Calculated properties

AlBeY (space group P6₃/mmc) by DFT-r2SCAN => bulk modulus 77 GPa
Ag₂Sr₄C₆Se₅ (space group R32) by r2SCAN+rVV10 => bulk modulus 68 GPa
galena (PbS) (space group Fm-3m) by r2SCAN+rVV10 => bulk modulus 61 GPa; vs experimental value: bulk modulus = 58.6 GPa (galena, 298 K, adiabatic, from single-crystal constants)
Au₄Sm₂Pr₃ (space group P6₃/mcm) by DFT-r2SCAN => bulk modulus 63 GPa
Na2PdC2 (space group Pnnm) by DFT-r2SCAN => bulk modulus 48 GPa
Ag₅LaBa₂S₆ (space group C2/m) by r2SCAN+rVV10 => bulk modulus 59 GPa
Rh₃VSm₂Si₄ (space group C222) by DFT-r2SCAN => bulk modulus 148 GPa
Al₃YC₃ (space group P6₃/mmc) by DFT-r2SCAN => bulk modulus 168 GPa